formula & symmetry & system & theory & remark & maximum atom-resolved spin moment [μ_B] \\
\hline
Sr2HfMnO6 & P4/mmm & at 20 GPa & PBE & not the ground state & 2.262 \\